Calculations on the Y₂Sb (101) surface (P4/nmm, tetragonal) (11.7-Å-thick slab) with HSE06 yield a calculated band gap of 0.00 eV. Calculations on P_O in CaNi₃O₄ (Pm3̄n, cubic) (1 of 16 replaced) with r2SCAN yield a substitution energy of 4.57 eV. Calculations on the Sc₂AlNbO₇ (010) surface (Cm, monoclinic) (13.3-Å-thick slab) with r2SCAN yield an ionization potential of 6.54 eV. With HSE06, we obtain for Ni_Fe in FeAuZn (P4/nmm, tetragonal) (1 of 8 replaced) a density of states within about 0.4 eV of the Fermi level of 0.317 states/eV per atom, a spin polarisation near the Fermi level of -27.72 %, a net spin moment of the cell of 21.03 μB and a largest spin moment on one atom of 3.152 μB. Calculations on the Ru₂Co₂NiAl₅ (112̄0) surface (R3̄m, rhombohedral) (4.1-Å-thick slab) with PBEsol yield a work function of 4.72 eV. Calculations on TiW₂Al₉ (Fmmm, orthorhombic) with EAM (force field) yield a transverse speed of sound in a polycrystal of 2.238 km/s and an elastic Debye temperature of 293.5 K. With PBEsol, we obtain for the YRuO₄ (001) surface (P2₁/c, monoclinic) (7.2-Å-thick slab) a density of states within about 0.2 eV of the Fermi level of 0.407 states/eV per atom. With r2SCAN, we obtain for the ordered Cs₀.₂Rb₀.₈F (010) surface (C2/m, monoclinic) (6.0-Å-thick slab) an ionization potential of 5.42 eV. With rVV10, we obtain for a sheet of Cr₂PdTe₆ (P3̄1m, trigonal) (2 layers thick) a net moment of 0.58 μB per atom. With PBEsol, we obtain for Cu_Ni (next to 4 Mn and 8 Ni) in MnNi₆Ga (P4/mmm, tetragonal) (1 of 24 replaced) a density of states within about 0.4 eV of the Fermi level of 1.040 states/eV per atom, a spin polarisation near the Fermi level of 4.61 %, a net spin moment of the cell of 19.48 μB and a largest spin moment on one atom of 3.057 μB. Calculations on V_Sr⁰ in SrPbTi₂O₆ (C2/m, monoclinic) (40 atoms per supercell) with HSE06 yield a mean outward shift of the defect site's first shell of neighbours of 0.096 Å and a largest shift of a host atom of 0.497 Å. With GAM, we obtain for LaYCd₆ (P4/mmm, tetragonal) a density of states within about 0.4 eV of the Fermi level of 0.691 states/eV per atom. Calculations on FeCo₂Pt (P4/mmm, tetragonal) with r2SCAN (remark: doubtful: it includes the strain energy of another functional's geometry) yield an energy of formation of -0.16 eV per atom. With r2SCAN, we obtain for Hf₅ZrVN₇ (R3m, rhombohedral) (remark: not the ground state; doubtful) a density of states within about 0.4 eV of the Fermi level of 0.393 states/eV per atom. With PBEsol, we obtain for the La₅YAs₆ (010) surface (C2/m, monoclinic) (12.8-Å-thick slab) a work function of 3.27 eV. With LDA, we obtain for the K2NiF4-type K₂CoF₄ (001) surface (6.5-Å-thick slab) a surface energy of 0.34 J/m². Calculations on N_C (next to 3 Ge and 1 Si) in Ge₃SiC (Cm, monoclinic) (1 of 6 replaced) with PBEsol yield a substitution energy of -0.58 eV. Calculations on K₄ZnCdPbSn (Cm, monoclinic) with PBEsol yield a density of 3.820 g/cm³, a mean distance to the nearest neighbour of 3.174 Å, a lattice constant a of 8.379 Å, a lattice constant b of 10.85 Å, a lattice constant c of 6.314 Å and a β of the conventional cell of 91.18 °. With HISS+SOC, we obtain for the Ru₂ZnAl₃ (101) surface (P4/mmm, tetragonal) (5.8-Å-thick slab) (remark: doubtful: it includes the strain energy of another functional's geometry) a surface energy of 2.63 J/m². Calculations on LaAg₃In₂ (P6₃/mmc, hexagonal) with vdW-DF2 (remark: doubtful) yield a density of states within about 0.4 eV of the Fermi level of 0.396 states/eV per atom. With MS-PBEl, we obtain for HfPtS3Se (Pm) a mean electron mass of 0.47 electron masses. With SevenNet-0 (machine-learned potential), we obtain for Y₄BiTe₂S (Imma, orthorhombic) a highest zone-centre vibration of the computed cell of 182.1 cm⁻¹. With PET-MAD-S 1.6 (machine-learned potential), we obtain for BaBF₅ (Pmn2₁, orthorhombic) a lowest optical phonon at the zone centre (negative if imaginary) of 30.60 cm⁻¹. Calculations on the ZrNiGe (112̄0) surface (P6₃mc, hexagonal) (8.1-Å-thick slab) with MGGAC yield a density of states within about 0.2 eV of the Fermi level of 0.477 states/eV per atom.